First-principles data

compound	space group	case	functional	remark	result
orthorhombic SnHfO4	Cmmm	+3% biaxial strain in the (001) plane, other dimensions held	PET-OMat-S (machine-learned potential)	-	energy relative to the unstrained cell 25.26 meV/atom; mean in-plane stress, positive in tension 9.847 GPa
InGa2ScN4	P3m1	+1% uniaxial strain along [0001], other dimensions held	CHGNet 0.3.0 (machine-learned potential)	-	energy relative to the unstrained cell 0.948 meV/atom; uniaxial stress, positive in tension 2.243 GPa
CsKTeCl6	F-43m	-1% uniaxial strain along [110]	PET-MAD-S 1.6 (machine-learned potential)	-	energy relative to the unstrained cell 0.202 meV/atom; uniaxial stress, positive in tension -0.212 GPa
Ba2NdSbO6	R-3	-3.6% uniaxial strain along [0001], other dimensions held	PBEsol	doubtful: the cells may be in different spin or electronic states, so their differences needn't come from the stated change	energy relative to the unstrained cell 189.4 meV/atom; uniaxial stress, positive in tension -7.682 GPa
2H-InCuO2	-	+1.2% shear strain between [11-20] and [0001]	r2SCAN	-	energy relative to the unstrained cell 0.111 meV/atom; shear stress 0.225 GPa
hexagonal Pd6GeSi2	P-62m	+2% biaxial strain in the (0001) plane	r2SCAN	doubtful	energy relative to the unstrained cell 2.483 meV/atom
Fe2Ni	C2/m	+1% biaxial strain in the (001) plane	MACE-MPA-0 (machine-learned potential)	-	energy relative to the unstrained cell 0.968 meV/atom; mean in-plane stress, positive in tension 1.268 GPa
2H-CuAlO2	P63/mmc	+2% biaxial strain in the (0001) plane	rigid-ion Morse (force field)	-	energy relative to the unstrained cell 9.058 meV/atom; mean in-plane stress, positive in tension 7.074 GPa
rhombohedral AlIn3O6	R3	+5.4% shear strain between [1-100] and [0001]	PBE	-	energy relative to the unstrained cell 7.063 meV/atom; shear stress 3.450 GPa
MoTe2	-	atomically thin sheet, +4.5% uniaxial strain in its plane, at right angles to a shortest lattice vector, other dimensions held	LDA	-	energy relative to the unstrained cell 18.91 meV/atom; uniaxial stress, positive in tension 3.688 N/m
ScInYGaN4	P2/m	-1.6% uniaxial strain along [100]	PET-MAD-S 1.6 (machine-learned potential)	-	energy relative to the unstrained cell 2.795 meV/atom; uniaxial stress, positive in tension -4.609 GPa
monoclinic SnCdSi2O6	C2/c	+2.4% biaxial strain in the (001) plane	SevenNet-l3i5 (machine-learned potential)	-	energy relative to the unstrained cell 6.474 meV/atom; mean in-plane stress, positive in tension 3.015 GPa
wurtzite ZnO	P6_3mc	-2% uniaxial strain along [1-100]	Tersoff (force field)	-	energy relative to the unstrained cell 1.274 meV/atom; uniaxial stress, positive in tension -0.645 GPa
tetragonal WTaTe8	P422	-1.5% uniaxial strain along [001], other dimensions held	SevenNet-0 (machine-learned potential)	doubtful: it relaxed to a cell whose proportions differ from the given one's by over 8%	energy relative to the unstrained cell 0.714 meV/atom; uniaxial stress, positive in tension -0.522 GPa
kesterite-type SnZnCu2Se4	-	-1.2% biaxial strain in the (001) plane	PET-MAD-S 1.6 (machine-learned potential)	-	energy relative to the unstrained cell 1.368 meV/atom; mean in-plane stress, positive in tension -0.792 GPa
γ-Nb4N3	-	+3% biaxial strain in the (001) plane, other dimensions held	MACE-MPA-0 (machine-learned potential)	-	energy relative to the unstrained cell 43.59 meV/atom; mean in-plane stress, positive in tension 17.49 GPa
monoclinic Al4SbPAs2	Pm	-1% biaxial strain in the (001) plane	GFN1-xTB (tight binding)	-	energy relative to the unstrained cell 1.721 meV/atom; mean in-plane stress, positive in tension -1.282 GPa
orthorhombic Hf2SnBaO6	Amm2	+1.5% uniaxial strain along [100]	MACE-MPA-0+D3(BJ) (machine-learned potential)	-	energy relative to the unstrained cell 2.512 meV/atom; uniaxial stress, positive in tension 3.649 GPa
Ge7Sn	P3m1	-3% biaxial strain in the (0001) plane	SevenNet-l3i5 (machine-learned potential)	-	energy relative to the unstrained cell 14.22 meV/atom; mean in-plane stress, positive in tension -3.145 GPa
wurtzite CdS	P63mc	-0.75% biaxial strain in the (0001) plane	PBE	-	energy relative to the unstrained cell 0.826 meV/atom; mean in-plane stress, positive in tension -0.678 GPa
orthorhombic Ge4Si	Imma	-3% biaxial strain in the (001) plane	PET-OMat-S (machine-learned potential)	-	energy relative to the unstrained cell 16.45 meV/atom; mean in-plane stress, positive in tension -3.956 GPa
triclinic SnSiGe2O8	P-1	+0.5% biaxial strain in the (001) plane	SevenNet-0 (machine-learned potential)	-	energy relative to the unstrained cell 0.551 meV/atom; mean in-plane stress, positive in tension 1.756 GPa
rutile SnO2	P4_2/mnm	+0.8% uniaxial strain along [001]	optB88-vdW	-	energy relative to the unstrained cell 0.659 meV/atom; uniaxial stress, positive in tension 1.995 GPa
trigonal ZnCdSrAs2	P3m1	+3% biaxial strain in the (0001) plane	PBEsol+U	-	energy relative to the unstrained cell 13.20 meV/atom; mean in-plane stress, positive in tension 2.893 GPa